First-principles data

compound, space group, case, functional, remark, result
VSn4S9Se, P3m1, +1.2% isotropic strain within the (0001) plane, DFT (LDA), -, electronic DOS in a window of about ±0.4 eV centered on the Fermi energy 0.218 states/eV per atom; electron spin polarization in an energy window around E_F 68.55 %; maximum site-projected spin moment 1.148 Bohr magnetons
BaScIr6Si4, P6/mmm, -, DFT-r2SCAN, doubtful, electronic DOS in a window of about ±0.4 eV centered on the Fermi energy 0.317 states/eV per atom
Ag3Cu4Al5, Cmm2, P = 10 GPa, DFT-PBEsol, doubtful, electronic DOS in a window of about ±0.4 eV centered on the Fermi energy 0.273 states/eV per atom
TaW2MoS8, P-6m2, -, DFT (LDA), -, electronic DOS in a window of about ±0.4 eV centered on the Fermi energy 0.176 states/eV per atom
Al3B5As8, Cm, -2% biaxial strain in the (010) plane, DFT (LDA), -, electronic DOS in a window of about ±0.4 eV centered on the Fermi energy 0.096 states/eV per atom; strain energy E_s 8.612 meV per atom; average in-plane stress (tensile positive) -4.242 GPa
RuPdNi2Si8, P4/mmm, -, BLYP, -, electronic DOS in a window of about ±0.4 eV centered on the Fermi energy 0.263 states/eV per atom
WTiO4, P-42_1m, -, MS2, "doubtful: the average over energy may be far from the value at the Fermi level itself, and can even change the other way", electronic DOS in a window of about ±0.4 eV centered on the Fermi energy 0.475 states/eV per atom
ordered Ni2Si0.25Ge0.75, P-6m2, P = 12 GPa, DFT (LDA), -, electronic DOS in a window of about ±0.4 eV centered on the Fermi energy 0.521 states/eV per atom
Ta4RuS8, P-3m1, "+3% (0001) biaxial strain, out-of-plane dimension fixed", LDA+SOC, -, electronic DOS in a window of about ±0.4 eV centered on the Fermi energy 0.484 states/eV per atom
Hf5ZrN6, P-6m2, -, LDA (VWN), -, electronic DOS in a window of about ±0.4 eV centered on the Fermi energy 0.254 states/eV per atom
Ti3Mo3C4Si2, P-3m1, -, r²SCAN+rVV10, -, electronic DOS in a window of about ±0.4 eV centered on the Fermi energy 0.504 states/eV per atom
Mo5TiN6, P-3m1, at the lattice parameters of Hf5TiN6, r²SCAN+SOC, -, electronic DOS in a window of about ±0.4 eV centered on the Fermi energy 0.772 states/eV per atom